First-principles data

Task: estimate the Boltzmann equation in r2SCAN result for Ru₂Dy₅Te₂ (#63) (temperature: 300).
Answer: mean width of the phonons, as a share of their frequency, in r2SCAN at 300 K 3.2 % and share of the lattice thermal conductivity that is tunnelling between modes at 300 K by the Boltzmann equation in r2SCAN 21.00 %

Task: estimate the Boltzmann equation in r2SCAN+rVV10 result for telluronevskite (Bi₃TeSe₂) (temperature: 300).
Answer: mean width of the phonons, as a share of their frequency, in r2SCAN at 300 K 3.4 % and share of the lattice thermal conductivity that is tunnelling between modes at 300 K by the Boltzmann equation in r2SCAN 10.66 %

Q: What does Boltzmann equation in r2SCAN give for Al₅Sc₃O₁₂ (#230)?
A: The mean width of the phonons, as a share of their frequency, in r2SCAN at 300 K is 2.6 %.

Task: estimate the Boltzmann equation in r2SCAN result for Ge₅Te₆ (#148) (temperature: 300).
Answer: mean width of the phonons, as a share of their frequency, in r2SCAN at 300 K 10.2 %